With HSE, we obtain for an O vacancy near the interface of SiO2 on the ±c polar faces of 4H-SiC (depth 0.9 Å from interface 1 into amorphous SiO2, 4H-SiC Si face (0001)) (remark: one site in one model; one charge is only metastable; this method missed its lab check) a transition level above valence band of 4H-SiC (+1/0) of -0.25 eV.